First-principles data

orthorhombic WGeSi [Ibam, no. 72], +2.4% uniaxial strain along [010], other dimensions held by r2SCAN => average nearest-neighbor distance 2.616 Å, d_min(Si–first shell) 2.615 Å, longest Si–X distance (X = first-shell neighbor) 2.781 Å
rhombohedral CaBi2SnO6 [R-3, no. 148], +1.5% biaxial strain in the (0001) plane, other dimensions held by PBE => average nearest-neighbor distance 2.181 Å, d_min(O–first shell) 2.114 Å, longest O–X distance (X = first-shell neighbor) 2.551 Å
GeTiO4 [F-43m], on the lattice of GeSiO4 by PBE => average nearest-neighbor distance 1.654 Å, Ti-site bond length averaged over the 4 nearest neighbours 1.699 Å
B4N3As [Pmm2], on the lattice of B4N3P by PBEsol => average nearest-neighbor distance 1.621 Å, As-site bond length averaged over the 4 nearest neighbours 1.909 Å
orthorhombic HfSnO4 [Cmmm, no. 65], +1% biaxial strain in the (001) plane, other dimensions held by PBEsol => average nearest-neighbor distance 2.085 Å, d_min(Hf–first shell) 2.085 Å, longest Hf–X distance (X = first-shell neighbor) 2.113 Å
tetragonal WMoO6 [P4cc, no. 103], -1.5% biaxial strain in the (100) plane, other dimensions held by PBEsol => average nearest-neighbor distance 1.812 Å, longest W–X distance (X = first-shell neighbor) 1.898 Å
PbHfO3 [R3m], +2% biaxial strain in the (0001) plane, other dimensions held by PBE => average nearest-neighbor distance 2.140 Å, d_min(O–first shell) 2.057 Å, longest O–X distance (X = first-shell neighbor) 2.202 Å
trigonal Ga8Te2Se5S [P3m1, no. 156], -1.5% uniaxial strain along [11-20], other dimensions held by PBE+D3(BJ) => average nearest-neighbor distance 2.474 Å, d_min(Ga–first shell) 2.408 Å, longest Ga–X distance (X = first-shell neighbor) 2.612 Å
trigonal lithium strontium orthosilicate (Li2SrSiO4) [P3121, no. 152], +3.38% shear strain between [11-20] and [1-100] by PBEsol => average nearest-neighbor distance 1.831 Å, d_min(O–first shell) 1.646 Å, longest O–X distance (X = first-shell neighbor) 1.658 Å
In5GaN6 [P31m], +3% uniaxial strain along [1-100], other dimensions held by LDA => average nearest-neighbor distance 2.069 Å, d_min(In–first shell) 2.138 Å, longest In–X distance (X = first-shell neighbor) 2.195 Å
Zr4S5Te2Se, freestanding sheet by PBE => average nearest-neighbor distance 2.633 Å, thickness excluding van der Waals radii 3.595 Å, lattice constant a 3.747 Å, cell parameter along the b axis 13.04 Å, Zr-site bond length averaged over the 6 nearest neighbours 2.677 Å
H2Cd2SiO5 [Imm2], on the lattice of H2Zn2SiO5 by r2SCAN => average nearest-neighbor distance 1.473 Å, Cd-site bond length averaged over the 4 nearest neighbours 2.089 Å
NbTa2CN2 [P-6m2], on the lattice of NbW2CN2 by PBEsol => average nearest-neighbor distance 2.184 Å, Ta-site bond length averaged over the 6 nearest neighbours 2.201 Å
CsRb [P4/mmm], -3.6% biaxial strain in the (001) plane, other dimensions held by PBE => average nearest-neighbor distance 4.999 Å, d_min(Cs–first shell) 4.999 Å
TiSSe, freestanding sheet, +3% biaxial strain in its plane by PBEsol => average nearest-neighbor distance 2.463 Å, thickness excluding van der Waals radii 2.886 Å, d_min(S–first shell) 2.407 Å, longest S–X distance (X = first-shell neighbor) 2.407 Å
trigonal W3Mo5N8 [P-3m1, no. 164], -3% uniaxial strain along [1-100], other dimensions held by r2SCAN => average nearest-neighbor distance 2.129 Å, d_min(W–first shell) 2.100 Å, longest W–X distance (X = first-shell neighbor) 2.226 Å